Calculated properties

With r2SCAN+rVV10 with HSE06 band edges, we obtain for R-3m Sb2Te3(0001) on Pna21 CdP2(100) a valence band offset ΔE_v (positive if lower in CdP2) of 0.206 eV and a conduction band offset ΔE_c (positive if lower in CdP2) of -1.70 eV.

Calculations on rhombohedral ZnPtF6(01-12) on a trigonal MgCl2(0001) substrate with r2SCAN+rVV10 with HSE06 band edges yield a valence band offset ΔE_v (positive if lower in MgCl2) of -1.28 eV and a conduction band offset ΔE_c (positive if lower in MgCl2) of -4.01 eV.

With r2SCAN+rVV10 with HSE06 band edges, we obtain for monoclinic Sc2Si2O7(110) on a cubic Si(100) substrate, lattice match 2 a valence band offset ΔE_v (positive if lower in Si) of -4.43 eV and a conduction band offset ΔE_c (positive if lower in Si) of 0.839 eV.

With r2SCAN+rVV10 with HSE06 band edges, we obtain for R-3m LiRhO2(10-14) on R-3m CuRhO2(01-12) a valence band offset ΔE_v (positive if lower in CuRhO2) of -0.227 eV and a conduction band offset ΔE_c (positive if lower in CuRhO2) of 0.864 eV.